crystal, space group, case, functional, remark, result, measured
Ba2Co2HfMg3Zr, "Pm, #6", -, PBE, -, density 5.349 g/cm³; mean distance to the nearest neighbour 2.828 Å; lattice constant a 8.170 Å; lattice constant b 3.723 Å; lattice constant c 8.270 Å; β of the conventional cell 114.9 °, -
AsISn2, "R-3m, #166", -, PET-MAD-S 1.6 (machine-learned potential), -, volume 31.2 Å³/atom, -
InAlPSb, R3m, -, PBE, -, density of states within about 0.4 eV of the Fermi level 0.094 states/eV per atom, -
Si5Ge3, P-43m, -, SevenNet-0 (machine-learned potential), -, volume 21.5 Å³/atom, -
NbS2Se2W, "P3m1, #156", "neutral missing sulfur atom (v_S) (next to 3 Nb), 24 atoms per supercell, pure elements as reference", MACE-MPA-0 (machine-learned potential), doubtful: it includes the strain energy of another functional's geometry, defect formation energy 2.47 eV, -
CdSr, "Pm-3m, #221", "substitutional zirconium on the strontium site (Zr_Sr), 6.25% Zr-doped", r²SCAN, -, lattice constant a 4.000 Å; mean distance from the doped site to its 8 nearest neighbours 3.111 Å; change in volume per atom -3.034 %, -
cuprite red copper oxide(111), -, d_slab = 9.8 Å, WC, -, calculated band gap 0.56 eV, "bulk Cu2O (cubic, Pn-3m): band gap = 2.17 eV (298 K)"
alpha-PbO2-type germanium(IV) oxide(100), -, d_slab = 8.7 Å, PBE, -, ionization energy 8.38 eV, -